First-principles data

formula; case; theory; remark; electron collisional ionisation rate coefficient in a Maxwellian plasma with kT_e = 2 eV [m³/s]; electron collisional ionisation rate coefficient in a Maxwellian plasma with kT_e = 3 eV [m³/s]; electron collisional ionisation rate coefficient in a Maxwellian plasma with kT_e = 5 eV [m³/s]; electron collisional ionisation rate coefficient in a Maxwellian plasma with kT_e = 10 eV [m³/s]
gaseous SnMe3(SiMe3); name: trimethyl(trimethylsilyl)tin; binary-encounter-Bethe (BEB) theory on G0W0 levels//ωB97X-D3(BJ); not checked against measurements; 8.9e-16; 6.8e-15; 4.2e-14; 2.1e-13
gaseous MoCl(CO)2; name: dicarbonylchloromolybdenum; binary-encounter-Bethe (BEB) theory on G0W0 levels//ωB97X-D3(BJ); "not checked against measurements; a ground state's spin is unsure"; 5.8e-16; 4e-15; 2.3e-14; 1.1e-13
gaseous BeO; name: beryllium monoxide; binary-encounter-Bethe (BEB) theory on G0W0 levels//ωB97X-D3(BJ); not checked against measurements; 2e-16; 1.5e-15; 8.4e-15; 3.7e-14
gaseous As(NEt2)2(OH); name: bis(diethylamino)(hydroxy)arsine; binary-encounter-Bethe (BEB) theory on Hartree-Fock orbitals with an ωB97M-V threshold; not checked against measurements; 8e-16; 5.6e-15; 3.6e-14; 1.9e-13
gaseous SeH(OSiMe3); name: hydrido(trimethylsiloxo)selenium; binary-encounter-Bethe (BEB) theory on Hartree-Fock orbitals with an ωB97M-V threshold; not checked against measurements; 4.6e-16; 3.5e-15; 2.2e-14; 1.2e-13
gaseous HfF4(NH3); name: amminetetrafluorohafnium; binary-encounter-Bethe (BEB) theory on G0W0 levels//ωB97X-D3(BJ); not checked against measurements; 4.5e-17; 6.9e-16; 7.2e-15; 5.3e-14
gaseous Fe(iPr-amd); name: (N,N'-diisopropylacetamidinato)iron; binary-encounter-Bethe (BEB) theory on G0W0 levels//ωB97X-D3(BJ); "not checked against measurements; a ground state's spin is unsure"; 1.9e-15; 9.6e-15; 4.8e-14; 2.2e-13
gaseous Zn(OH)(hfac); name: (hexafluoroacetylacetonato)(hydroxo)zinc; binary-encounter-Bethe (BEB) theory on G0W0 levels//ωB97X-D3(BJ); not checked against measurements; 1.8e-16; 1.8e-15; 1.5e-14; 1e-13
gaseous Sr(allyl)2; name: bis(allyl)strontium; binary-encounter-Bethe (BEB) theory on G0W0 levels//ωB97X-D3(BJ); not checked against measurements; 1.9e-15; 9.6e-15; 4.4e-14; 1.8e-13